First-principles data

formula & symmetry & case & method & remark & result \\
\hline
Co4 Ru1 Zr5 & No. 123 & - & HSE & doubtful: it includes the strain energy of another functional's geometry & E$_f$ -0.6 eV/atom \\
1T-niobium disulfide & No. 164 & - & GFN1-xTB (tight binding) & - & volume 15 Å3/atom \\
C5 Mo1 W4 & No. 187 & - & BEEF-vdW & - & mean density of states in a window of roughly ±0.4 eV centred on E$_F$ 0.175 states/eV per atom \\
Hf3ZrS5Te3 & P3m1 & Sb substituting for Te (site 3 of 3), 1 in 12 & HSE06+D3(BJ) & - & mean density of states in a window of roughly ±0.4 eV centred on E$_F$ 0.146 states/eV per atom \\